r2SCAN+rVV10 run on C₆H₁₆AuBF₄N₄ (C2/c) finished: electrons per atom (filled shells, B 2p) = 0.8, band centre from the valence band top (filled shells, B 2p) = -7.90 eV, electrons per atom (filled shells, C 2p) = 2.9, band centre from the valence band top (filled shells, C 2p) = -5.89 eV, electrons per atom (filled shells, F 2p) = 5.6, band centre from the valence band top (filled shells, F 2p) = -5.65 eV